DFT results

r2SCAN ΔSCF predicts that a Ga atom (neighbours O at 1.82, 1.83, 1.84 and 1.85 Å; nearest metal Ga at 2.99 Å; 3.81 Å from the defect) at interstitial H (charge +1; as a hydroxyl; nearest metals Zn at 2.3 Å, Zn at 2.6 Å, Zn at 2.6 Å, In at 2.7 Å and In at 2.8 Å) in amorphous In-Ga-Zn oxide (In:Ga:Zn = 1:1:2) (remark: not checked against measurements; a learned potential made the glass; without the cell's charged background, about 0.2 eV higher per unit of positive charge) has a Ga 2p core-level binding energy shift relative to the Ga average in the defect-free film of -0.22 eV.

HSE06 predicts that interstitial N in a stack of amorphous Al2O3 between Mo(110) electrodes with 6.2 more O per nm² (1.3 Å from the electrode's outer plane at interface 1, 8.9×10¹³ per cm²) (remark: one site in one model; the defect moves or rebonds away from this site; not checked against measurements) has a ΔE$_f$ at the gate-electrode Fermi level, N$_2$ molecules as reference of -2.17 eV.

PBEsol ΔSCF on r2SCAN+rVV10 geometries gives a surface Ir atom (bonded to H and 9 Ir, and to C of the adsorbate; 0.2 Å above the adsorbate-free surface's top heavy atom) beside the adsorbed product of the step Me* → CH2* + H* (earlier: Me is adsorbed alone) on bare Ir(111) surface (surface coverage 0.98 nm⁻²) (remark: the product may have lower forms) an Ir 4f7/2 binding energy (referenced to the Fermi level, calibrated to one measured line) of 60.60 eV and an Ir 4f7/2 core-level shift with respect to the substrate line of -0.21 eV.

ωB97M-V//PBE0-D3(BJ) gives the gas-phase reaction Al(dmap)(CH3)2 → Al(CH3N(CH3)CHCH(CH3)O)(CH3) + CH4 (dmap: 1-dimethylamino-2-propoxide) (remark: not checked against measurements) a reaction enthalpy Δ$_r$H at T = 298 K of 163.3 kJ/mol.

scalar-relativistic r2SCAN predicts that the Si–S pair (neutral atoms, isolated) (lab energies for S on stationary Si, classical scattering off the repulsive wall of the lowest electronic state found) (remark: not checked against measurements) has a nuclear stopping cross section per target atom at a projectile energy of 214 eV of 319 eV Å², a nuclear stopping cross section per target atom at a projectile energy of 642 eV of 509 eV Å², a nuclear stopping cross section per target atom at a projectile energy of 2142 eV of 772 eV Å² and a nuclear stopping cross section per target atom at a projectile energy of 6425 eV of 948 eV Å².

r2SCAN+rVV10 gives antipolar orthorhombic HfO$_2$ (space group Pbca) in which niobium substitutes for 12.5% of the cations and nitrogen for 6.25% of the anions (zero stress, one Hf$_{28}$Nb$_4$O$_{60}$N$_4$ special quasirandom structure (SQS)) an average volume per cation of 32.66 Å³.

HSE06 gives an added C atom (bonded to 1 O at 1.22 Å and 2 Si at 1.88 to 1.92 Å; 4.7 Å into the amorphous SiO2 from the interface) at interstitial C (charge 0; 4.7 Å into the amorphous SiO2 from the interface) in a stack of SiO$_2$-covered 4H-SiC(11$\bar{2}$0) (remark: one small model of the interface) a ground-state intrinsic atomic orbital charge q$_{IAO}$ of C of -0.22 e.

r2SCAN + harmonic transition-state theory predicts that an oxygen vacancy near the a-Al$_2$O$_3$/β-Ga$_2$O$_3$($\bar{2}$01) interface (1.1 Å into the β-Ga2O3 from interface 1, total charge +2, reaction: H in the O vacancy + H on a nearby anion → the vacancy + H2) (remark: one path at one site in one model; only H's modes are counted, with one too many at the saddle; no tunnelling; not checked against measurements) has a reverse-rate isotope ratio, H over D, at T = 125 °C of 1.4 and a reverse-rate isotope ratio, H over D, at T = 400 °C of 1.3.

r2SCAN gives an O atom (neighbours In at 2.08 Å (which has 5 O), In at 2.17 Å (4 O), In at 2.19 Å (5 O); 2.56 Å from the defect) at an O vacancy (charge +1; the missing O was bonded to 2 In and 2 Zn; nearest metals In at 1.7 Å, Zn at 2.2 Å, Zn at 2.5 Å, In at 2.6 Å and Zn at 2.9 Å) in indium zinc oxide (amorphous, 1 In per 2 Zn) (remark: not checked against measurements; a learned potential made the glass; it may ionize in a larger cell; this form is never the stable one in HSE06) a ¹⁷O isotropic hfcc of -53.3 MHz, a principal ¹⁷O hyperfine coupling constant of smallest magnitude of -41.8 MHz, a principal ¹⁷O hyperfine coupling constant of intermediate magnitude of -41.9 MHz and a principal value of A(¹⁷O) with the largest magnitude of -76.4 MHz.

optB88-vdW//r2SCAN+rVV10 gives the reaction N-H* + MoOF4 → N-MoOF3* + HF on amorphous Si3N4 with 4.3 NH2 and 4.3 NH per nm² (1.16 nm² cell) (remark: r2SCAN+rVV10 missed its lab check on barriers; its edge-sharing tetrahedra may be unusually reactive; one patch of a glass that a learned potential made; the slab has a lower form) an E$_{TS}$ relative to the separated reactants of -0.74 eV.

PBEsol predicts that the Σ39 (752)[-111] symmetric tilt grain boundary in bcc Nb (remark: the same calculation in r2SCAN missed its lab check) has a grain boundary formation energy of 1.169 J/m2.

r2SCAN gives substitutional Ti at the Ru site of the Σ5 (310)[001] symmetric tilt grain boundary in CsCl-type RuAl (one solute per 0.84 nm² of GB, occupying the most loosely packed Ru site) (remark: not checked against measurements) a segregation energy relative to a substitutional site in bulk RuAl (negative = favorable segregation) of -1.50 eV.

PBE0-D3(BJ)//ωB97X-D3(BJ) gives the gas-phase dissociative electron attachment e⁻ + Hf(MeCp)2Me(OMe) → Hf(MeCp)2(OMe)⁻ + CH3 (remark: not checked against measurements) a thermochemical threshold at 0 K of 2.64 eV.

r2SCAN+rVV10//rev-vdW-DF2 predicts that Al(CH$_3$)Cl* on Al/Ni-terminated NiAl(110) (remark: the same calculation in rev-vdW-DF2 missed its lab check) has a formation energy w.r.t. Al(s) + CH$_4$(g) + HCl(g) + H$_2$(g) of -1.89 eV.

HSE06 on r2SCAN+rVV10 geometries gives Bernal-stacked bilayer BN in the parallel Ab Bc configuration (biaxially strained by +4%, stacking written from the bottom layer up, anion sites capitalized) (remark: not checked against measurements) a calculated bandgap energy of 5.57 eV.

r2SCAN predicts that an In dangling bond (backed by two P and one O) near the interface of Al2O3 on In-terminated InP(001) (0.4 Å into the InP from interface 1, the upper cation-terminated (001) face of InP against Al2O3) (remark: one site in one model; one charge is only metastable; the same calculation in HSE06 failed its lab check on Si and SiC) has a defect transition level (0/-1) above E$_V$ of InP of 1.17 eV.

r2SCAN-D4/SMD//B3LYP-D4 gives the aqueous oxidation of the Si-Si bond of SiH(OSiH3)2-SiH3 (a cluster model of silicon's native oxide) by H2O2 (3 further explicit waters, etchant at 1 mol/L, multistep oxidation) (remark: this method missed its lab check) a Gibbs free energy barrier at 25 °C (largest rise from the reactants or any preceding minimum) of 55.6 kJ/mol and a common logarithm of the transition-state theory (TST) rate per bond per second in 1 molar etchant at 25 °C of 3.0.

r2SCAN gives wurtzite GaN doped with 4.17% B on the cation sites ((0001) epitaxial film, biaxial strain of 0%, alloy modelled by one Ga$_{46}$B$_2$N$_{48}$ SQS, spatially uniform P reversal passing through hexagonal BN-like layers) a spontaneous polarisation along c, taken as half the switched charge of 135.9 μC/cm².

a collision-limit estimate on r2SCAN-D4//PBE0-D3(BJ) gives the gas-phase reaction GaH2(CF3) → GaH2 + CF3 (remark: not checked against measurements) a log10 of the upper limit to the high-pressure-limit rate constant (s⁻¹) at 200 °C of -13.7, a log10 of the upper limit to the high-pressure-limit rate constant (s⁻¹) at 300 °C of -8.3 and a log10 of the upper limit to the high-pressure-limit rate constant (s⁻¹) at 400 °C of -4.5.

harmonic transition-state theory on rev-vdW-DF2 gives Ru–O bond cleavage in adsorbed RuO on Ru(10$\bar{1}$5), leaving Ru* and O* (remark: this method missed its lab check on barriers) a log₁₀ of the forward rate constant k$_f$ (s⁻¹) at 200 °C of 4.5, a log₁₀ of the forward rate constant k$_f$ (s⁻¹) at 300 °C of 6.0, a log₁₀ of the forward rate constant k$_f$ (s⁻¹) at 400 °C of 7.0 and a common logarithm of the rate constant of the back reaction in s⁻¹ per site, at 300 °C and unit coverages of 5.5.

ωB97M(2)//PBE0-D3(BJ) gives the gas-phase reaction BMe2(NHEt) → BHMe2 + HN=CHMe (remark: not checked against measurements) a ΔH‡ (298 K), one step of 231.4 kJ/mol.

PBE0-D3(BJ)//ωB97X-D3(BJ) gives the dissociation of GaCl(OH$_2$) into Ga(OH$_2$) and Cl in the gas phase (remark: not checked against measurements) a dissociation energy at 0 K of 4.82 eV.

HSE06 on r2SCAN geometries predicts that an O atom (bonded to 2 Ga and 1 Zn; 2.91 Å from the defect) at interstitial H (charge -1; as H on metal; nearest metals Zn at 1.7 Å, Zn at 1.7 Å, Zn at 2.4 Å, Zn at 3.1 Å and In at 3.1 Å) in a-InGaZnO (In:Ga:Zn = 1:3:2) (remark: such values missed their lab check; a learned potential made the glass; usually not the lowest form at this charge) has a ¹⁷O NMR quadrupolar coupling parameter C_Q of 5.47 MHz.

optB88-vdW//rev-vdW-DF2 predicts that the reaction Sc(CH3NCH2)(N(CH3)2)2* → Sc(N(CH3)2)2* + CH3NCH2* on Al/Sc-terminated Al3Sc(111) (remark: this method puts whole depositions too far uphill) has an energy of reaction with all species adsorbed separately of -0.23 eV.

r2SCAN+rVV10 predicts that the reaction GeCl2(g) + H* → GeHCl2* (insertion in a surface bond) at a surface Ge atom next to Si on hydrogen-terminated Si(001)-2×1 surface (simulation box cross-sectional area: 2.36 nm2) has a Ge-Ge distance at the transition state (a bond that the reaction forms) of 2.58 Å, a TS bond length of the new Ge-H bond of 1.71 Å, a saddle-point distance R(Ge···H) of the bond broken in the reaction of 1.98 Å and a saddle-point imaginary-mode frequency (lower bound) of 247 cm⁻¹.

transition-state theory on optB88-vdW//r2SCAN+rVV10 gives the reaction HfCp2Me2 → Hf(C5H5)2Me* + Me* (HfCp2Me2 = bis(cyclopentadienyl)dimethylhafnium) at a full inhibitor layer of acetic acid (bound by AcOH → C2H3O2* + ½ H2; 7.4 per nm²), less one molecule per cell, on pristine W(110) (1.48 nm² periodic slab, gas held at 10 Pa) (remark: not checked against measurements; from a constrained structure, not a true saddle; the final products' energy is unknown; the inhibitors move aside, over an unknown barrier; with estimated vibrations) a lg(r$_{net}$ / s⁻¹) per site, competing pathways excluded, T = 150 °C of -62.0, a lg(r$_{net}$ / s⁻¹) per site, competing pathways excluded, T = 250 °C of -50.9 and a lg(r$_{net}$ / s⁻¹) per site, competing pathways excluded, T = 350 °C of -43.4.

harmonic transition-state theory on r2SCAN+rVV10//rev-vdW-DF2 predicts that the splitting of surface-bound SiH$_2$F$_2$ into surface-bound SiH$_2$F and one fluorine adatom on the molybdenum/silicon-terminated (110) face of tetragonal MoSi$_2$ (remark: the same calculation in rev-vdW-DF2 missed its lab check on barriers; it probably has a faster way to split) has a log₁₀ of the forward rate constant k$_f$ (s⁻¹) at 200 °C of 2.8, a log₁₀ of the forward rate constant k$_f$ (s⁻¹) at 300 °C of 4.6, a log₁₀ of the forward rate constant k$_f$ (s⁻¹) at 400 °C of 5.9, a common logarithm of the rate constant of the back reaction in s⁻¹ per site, at 300 °C and unit coverages of 9.9 and a log10 of the reactive sticking coefficient at 300 °C of -0.1.

HSE06 on r2SCAN geometries gives an O atom (bonded to 3 In at 2.08 to 2.13 Å) in indium zinc oxide (amorphous, 5 In per 1 Zn) (sample 2, generated by quenching, no defect introduced) (remark: such values missed their lab check; a learned potential made the glass) a ¹⁷O NMR quadrupolar coupling parameter C_Q of 4.48 MHz.

optB88-vdW//r2SCAN+rVV10 predicts that the reaction [C8H10N]* + Ru(EtCp)2 → EtCp* + [C8H10N]Ru(EtCp)* (Ru(EtCp)2 = bis(ethylcyclopentadienyl)ruthenium) at a full inhibitor layer of N,N-dimethylaniline (bound by PhNMe2 → C8H10N* + ½ H2; 2.2 per nm²) on bare TiN(100) (1.78 nm² cell) (remark: not checked against measurements; from a constrained structure, not a true saddle) has an E$_{TS}$ relative to the separated reactants of 5.99 eV.

HSE06 ΔSCF on r2SCAN+rVV10 geometries gives a Ga atom (bonded to 3 C, and to O of the surface) of intact adsorbed GaMe3 on silylated SiO$_2$ (α-cristobalite, (101) face) with 2.4 –OSi(CH₃)₃ and 2.4 residual OH per nm² (surface coverage 0.61 nm⁻²) (remark: not checked against measurements; one of several forms of this termination) a Ga 2p3/2 core-level shift (CLS) from gallium coordinated to 3 C in an isolated GaMe3 molecule of -1.88 eV.

r2SCAN+rVV10 gives the reaction Ca(hfac)* + F* → Ca vacancy + CaF(hfac)(g) at a top Ca atom (originally bonded to 7 F) on CaF$_2$(111) surface (periodic surface cell, 1.52 nm² in area) (remark: not checked against measurements) an E$_{des}$(etch product) of 5.63 eV.

r2SCAN on HSE06 geometries gives an O self-interstitial in corundum (Al$_2$O$_3$) (charge +1, spin 1/2, about C1 symmetry, nucleus: O with 4 Al at 1.87 to 1.99 Å, 2.34 Å from the atom with the most spin) a quadrupolar coupling constant χ of oxygen-17 of 1.83 MHz and a net spin within the atom's Voronoi cell of 0.044 electrons.